compound; space group; case; functional; remark; result
In2SeS; R3m; sheet, 1 layer; HSE06@PBE; -; computed smallest direct gap 2.531 eV
tetragonal Pb2ZrTiO6; P4mm; Al at the Pb position (Al(Pb)), 1-in-6 replacement; r²SCAN+rVV10; -; "net spin moment of the cell 1 μB; largest spin moment on one atom 0.268 μB"
K2BiNbO6; Fm-3m; -; PW91; doubtful; hole mass (harmonic mean over directions) 1.448 m_e
tetragonal MgAg2SnS4; I-4; Mo at the Sn position (Mo(Sn)), 1-in-4 replacement; PBEsol; doubtful; largest spin moment on one atom 1.353 μB
monoclinic Sc3Al2InN6; Cm; -; WC; doubtful: it includes the strain energy of another functional's geometry; energy of mixing from ScInN2 and ScAlN2 in the C2/m structure 25.99 meV/atom
monoclinic BiSb3Se3Te3; Cm; P at the Te position (P(Te)) (site 3 of 3), 1-in-9 replacement; r²SCAN+D3(BJ); -; substitution energy 1.14 eV
rhombohedral Bi2RuFeO6; R3; Ni at the Fe position (Ni(Fe)), 1-in-4 replacement; PBEsol; not the ground state; "lattice constant a 5.614 Å; lattice constant c 13.23 Å; mean distance from the doped site to its 6 nearest neighbours 2.051 Å; change in volume per atom -0.587 %"
tetragonal FePd6Au; P4/mmm; -; PBE; -; "density of states within about 0.4 eV of the Fermi level 0.962 states/eV per atom; spin polarisation near the Fermi level -29.32 %; largest spin moment on one atom 3.291 μB"
hexagonal AuAg3; P6_3/mmc; Pd at the Au position (Pd(Au)), 1-in-6 replacement; revTPSS; doubtful: it includes the strain energy of another functional's geometry; substitution energy 0.04 eV
Al3AsSb2; Cm; neutral Al vacancy (next to 1 As and 3 Sb), 30-atom cell, from the pure elements; r2SCAN; doubtful; formation energy 3.17 eV
HfTi3O8; P2/m; -; r2SCAN; -; "computed widest gap near the Fermi level 2.335 eV; computed gap between filled and empty levels 2.335 eV"
orthorhombic Cd5S2Se2Te(100) surface; Imm2; film 6.4 angstroms in thickness; PET-OMAD-S (machine-learned potential); -; surface energy 0.36 J/m2